{"compound": "calcium fluosilicate (CaSiF₆)", "space_group": "Fm3̄m, No. 225", "experiment": "CaSiF6 (tetragonal): formation enthalpy -2824 kJ/mol, or -3.659 eV/atom (298.15 K)", "method": "r²SCAN-L", "formation energy per atom [eV/atom]": -3.55}
{"compound": "W3Si4", "space_group": "I4/mmm", "method": "DFT (PBEsol)", "K0 [GPa]": 246}
{"compound": "AlGa₄Sb₆Tl", "space_group": "P3m1, No. 156", "method": "DFT (LDA)", "lowest optical phonon frequency at Γ (imaginary shown as negative) [cm⁻¹]": 21.92}
{"compound": "BaLa₂RuY", "space_group": "P4/mmm, No. 123", "method": "MACE-MPA-0 (machine-learned potential)", "formation energy per atom [eV/atom]": -0.12}
{"compound": "ZrSe", "space_group": "P4/nmm", "system": "on the lattice of ZrS", "method": "DFT (r2SCAN)", "lowest optical phonon frequency at Γ (imaginary shown as negative) [cm⁻¹]": -51.45}
{"compound": "AgIrS₂", "space_group": "R3̄m, No. 166", "system": "cell parameters taken from NaIrS₂", "method": "DFT (LDA)", "remark": "doubtful: the gap is so narrow that the bands may be crossed or inverted", "calculated direct band gap [eV]": 0.284}
{"compound": "PdPt", "space_group": "Pmmn, No. 59", "method": "DFT (PBEsol)", "remark": "without LO-TO splitting", "top zone-centre optical mode [cm⁻¹]": 216}
{"compound": "AlOTi₂", "space_group": "P6₃/mmc, No. 194", "method": "DFT (r2SCAN)", "formation energy per atom [eV/atom]": -1.61}
{"compound": "Ba3SrHf2SeS7", "space_group": "P1", "method": "DFT (PBEsol)", "total (electronic + ionic) dielectric constant": 10.2}
{"compound": "AlMoTi₃W", "space_group": "I4/mmm, No. 139", "method": "r²SCAN+rVV10", "DOS near EF (about ±0.4 eV) [states/eV per atom]": 0.954}
{"compound": "CuLiNaPS₄", "space_group": "I4̄, No. 82", "method": "DFT (r2SCAN)", "maximum phonon frequency at Γ (simulation cell) [cm⁻¹]": 522.5}
{"compound": "IrNi₃Sc₂", "space_group": "R3̄m, No. 166", "method": "SevenNet-0 (machine-learned potential)", "arithmetic mean of the Voigt and Reuss shear moduli [GPa]": 37.25, "isotropic Young's modulus in the Voigt–Reuss–Hill (VRH) scheme [GPa]": 102.7, "elastic stiffness c11 [GPa]": 208.9, "elastic stiffness c12 [GPa]": 112.6, "elastic stiffness c13 [GPa]": 107.7, "elastic stiffness c33 [GPa]": 191.6}
{"compound": "AgAlZr₂", "space_group": "P4/mmm, No. 123", "method": "hybrid DFT (HSE06)", "lowest optical phonon frequency at Γ (imaginary shown as negative) [cm⁻¹]": 112.7}
{"compound": "KNaHgTe2", "space_group": "I-4m2", "method": "DFT (LDA)", "arithmetic mean of the Voigt and Reuss shear moduli [GPa]": 6.68, "isotropic Young's modulus in the Voigt–Reuss–Hill (VRH) scheme [GPa]": 18.37, "elastic stiffness c11 [GPa]": 45.13, "elastic stiffness c12 [GPa]": 12.53, "elastic stiffness c13 [GPa]": 15.15, "elastic stiffness c33 [GPa]": 43.03}
{"compound": "LaNb₂Ru₃", "space_group": "P4/mmm, No. 123", "method": "vdW-DF3-opt2", "remark": "doubtful: it includes the strain energy of another functional's geometry", "formation energy per atom [eV/atom]": -0.22}
{"compound": "ordered Cd₀.₂Zn₀.₈Se₀.₈Te₀.₂", "space_group": "Imm2, No. 44", "method": "DFT (r2SCAN)", "harmonic mean of the directional hole effective masses [m0]": 0.562}
{"compound": "BaCdSnO4", "space_group": "Pmc21", "method": "DFT (r2SCAN)", "total (electronic + ionic) dielectric constant": 12.6}
{"compound": "PbSeSn₄Te₄", "space_group": "Cm, No. 8", "method": "revPBE0", "ΔE_mix vs. C2/m Pb₅SeTe₄ and C2/m Sn₅SeTe₄ [meV per atom]": -8.752}
{"compound": "CuNiZr₄", "space_group": "Cmmm, No. 65", "method": "DFT (PBEsol)", "DOS near EF (about ±0.2 eV) [states/eV per atom]": 0.764, "arithmetic mean of the Voigt and Reuss shear moduli [GPa]": 46.80, "isotropic Young's modulus in the Voigt–Reuss–Hill (VRH) scheme [GPa]": 124.8, "Poisson's ratio from the Hill-averaged bulk and shear moduli": 0.333, "polycrystalline longitudinal sound velocity [km s⁻¹]": 5.036, "transverse elastic wave velocity in the polycrystal [km s⁻¹]": 2.520}
{"compound": "Ag2FeBr4", "space_group": "Cmmm", "method": "DFT (PBEsol)", "formation energy per atom [eV/atom]": -0.42}
{"compound": "Ba₃O₄Zn", "space_group": "Cmmm, No. 65", "method": "PBEsol+U", "electron effective mass [m0]": 0.34}
{"compound": "PdRh₂Zn₃", "space_group": "P4/mmm, No. 123", "system": "(100) in-plane biaxial strain of +1%", "method": "DFT (LDA)", "DOS near EF (about ±0.2 eV) [states/eV per atom]": 0.441}
{"compound": "CHf₂N₄", "space_group": "P3̄m1, No. 164", "method": "GW (G0W0@r²SCAN)", "calculated direct band gap [eV]": 3.871}
{"compound": "BaGa₂Te₄", "space_group": "Cccm, No. 66", "method": "r²SCAN+D4", "V/N [Å^3/atom]": 35.3}